PBE+D3 run on rhombohedral dibismuth triselenide finished: formation energy per atom = -0.40 eV/atom; vs measured: formation enthalpy = -33.45 kcal/mol (298 K, thermochemical measurement)
LDA run on ordered AlSb0.75As0.25 (#215) finished: formation energy per atom = -0.25 eV/atom
LDA run on CsInCl2 (#63) (remark: doubtful: it includes the strain energy of another functional's geometry) finished: formation energy per atom = -1.49 eV/atom
GGA-PBEsol run on AsTe (#194), starting model isostructural with NiAs finished: formation energy per atom = 0.17 eV/atom